r²SCAN, without spin-orbit coupling, at 300 K predicts that monoclinic HgAg₂GeSeS₃ (Cm) has a conduction-band density of states effective mass of 0.11 m0 and a density of states effective mass of holes mdh of 2.29 m0. r²SCAN+rVV10 predicts that orthorhombic InSr₃Li (Cmcm) has a mean atomic volume of 38.2 Å³ per atom. DFT (r2SCAN) predicts that CaPdIn (Pnma) has an E_form of -0.77 eV per atom. anisotropic Eliashberg theory in r²SCAN predicts that tetragonal Ru₂CaSi₂ (I4/mmm) has a Tc within anisotropic Migdal-Eliashberg theory at the r2SCAN level of 0.0 K. G0W0@r²SCAN gives hexagonal Ti₅BSb₃ (P6₃/mcm) a G0W0 electron lifetime at 2 eV of 4.6 fs, a G0W0 electron inelastic mean free path at 2 eV of 0.7 nm, a G0W0 electron inelastic mean free path at 5 eV of 0.3 nm, a hot-hole lifetime at 2 eV (G0W0) of 6.6 fs and a hole λ_inel (2 eV, G₀W₀) of 1.8 nm. harmonic phonons in HSE06 (as a correction to r²SCAN's) predicts that Ruddlesden–Popper Zr₂Ba₃O₇ has a HSE06 rms displacement of Zr along one axis at 298 K of 0.058 Å and a Zr phonon band center from HSE06 of 234 cm^-1. r²SCAN+rVV10 predicts that tetragonal BeCu₂GeTe₄ (I4̄2m) has a magnetic moment of 0.00 μ_B/atom. derived from AMSET without the carriers' screening of phonons (r²SCAN's bands fitted to HSE06's, with spin-orbit coupling), and from the phonons' Boltzmann equation (r²SCAN+rVV10) predicts that orthorhombic Cd₂MgS₃ (Imm2) has a dimensionless figure of merit at 600 K, optimized over hole concentration, with the phonon thermal conductivity scaled from 300 K of 0.17. strained cells' levels (r²SCAN, without spin-orbit coupling) predicts that Mg2InPN4 (Pmn21) has a hole deformation potential of 2.8 eV. HSE06, on the structure from r²SCAN, of the electrons alone, at long wavelengths predicts that trigonal Bi₂SrO₆ (P3̄1m) has a birefringence Δn calculated with HSE06 of 0.310 and a HSE06 refractive index of 1.960. HSE06, on the structure from r²SCAN+U, of the electrons alone, at long wavelengths gives cubic V₂In₂O₇ (Fd3̄m) an optical birefringence of 0.000 and a real part of the refractive index of 2.470. r²SCAN with the gap of VASP's r²SCAN, with independent particles predicts that Ba2CoWO6 (Fm-3m) (gap: own, wavelength: 193, period: 100, width: 30, height: 150) has an index of refraction of the film at 193 nm of 1.70 and an Im(ñ) of the film at 193 nm of 0.43. DFT (r2SCAN) predicts that orthorhombic Ga₂Rb₃As₂ (Immm) has a plasma energy (minimum over polarisation directions) of 0.18 eV, a median-to-maximum ratio of the plasma frequencies along the three principal axes of 0.67, a solar absorptivity of a planar surface of 74 %, a plasmonic quality factor −ε1/ε2 at 1550 nm of 0.00, a R(1550 nm) of 13 % and an absolute reflectance anisotropy between polarizations at 1550 nm of 31 points. DFT (r2SCAN) gives the monoclinic WHg₂O₄ (131̄) surface (C2/c) a surface energy σ of 0.34 J m⁻². DFT (r2SCAN) gives cubic TaNaN₂ (Fd3̄m) a theoretical density of 8.44 g cm⁻³, a decomposition energy (negative if stable) of 65 meV per atom and an atomisation energy per atom of 5.70 eV per atom. DFT (r2SCAN) predicts that monoclinic WMg₃O₆ (P2₁/c) has a theoretical density of 5.74 g cm⁻³, a decomposition energy (negative if stable) of 62 meV per atom and an atomisation energy per atom of 5.73 eV per atom.